compound & case & theory & remark & result \\
\hline
N₂O* → N₂* + O*, Ru(0001), 1.9 chd nm⁻² precoverage & 1.59 nm² cell, chd: 1,3-cyclohexadiene & harmonic transition-state theory on RPBE//rev-vdW-DF2 & - & log10 k_fwd (s⁻¹) at 200 °C 11.3; log10 k_fwd (s⁻¹) at 300 °C 11.6; log10 k_fwd (s⁻¹) at 400 °C 11.9; log10 of the backward rate constant in site⁻¹ s⁻¹ at 300 °C and unit coverages -13.2; log10 γ (reaction probability per gas-phase collision with the surface, no blocking by the layer, 300 °C) -1.7 \\
reaction Rh(acac)(cod)* → Rh(acac)* + cod* on Rh(211) precovered with 11.2 H per nm² & 1.78 nm² cell, acac: acetylacetonate, cod: 1,5-cyclooctadiene & harmonic transition-state theory on rev-vdW-DF2 & this method missed its lab check on clean surfaces' barriers; a lower path may have been missed; only an estimate, as no saddle converged; may be too fast, as any rise to the separated fragments isn't counted & log10 k_fwd (s⁻¹) at 200 °C 2.2; log10 k_fwd (s⁻¹) at 300 °C 4.0; log10 k_fwd (s⁻¹) at 400 °C 5.3; log10 γ (reaction probability per gas-phase collision with the surface, no blocking by the layer, 300 °C) 0.0 \\
the reaction Ir(CH2CHCH2)3* → Ir(CH2CHCH2)2(CH2CHCH)* + H* on Ir(111) precovered with 1.9 CH2CHCH2 per nm² & 1.61 nm² cell & harmonic transition-state theory on rev-vdW-DF2 & this method missed its lab check on clean surfaces' barriers; may be too fast, as any rise to the separated fragments isn't counted & log10 k_fwd (s⁻¹) at 200 °C 6.4; log10 k_fwd (s⁻¹) at 300 °C 7.8; log10 k_fwd (s⁻¹) at 400 °C 8.7 \\
surface reaction SiH(CH₃)₃(ads) → SiH(CH₃)₂(ads) + CH₃(ads) on (CH₃)₃CN-covered Mo(110) (2.9 (CH₃)₃CN per nm²) & lateral cell area: 1.75 nm² & harmonic transition-state theory on rev-vdW-DF2 & this method missed its lab check on clean surfaces' barriers; only an estimate, as no saddle converged; may be too fast, as any rise to the separated fragments isn't counted & log10 k_fwd (s⁻¹) at 200 °C 0.9; log10 k_fwd (s⁻¹) at 300 °C 2.5; log10 k_fwd (s⁻¹) at 400 °C 3.7; log10 γ (reaction probability per gas-phase collision with the surface, no blocking by the layer, 300 °C) -10.5 \\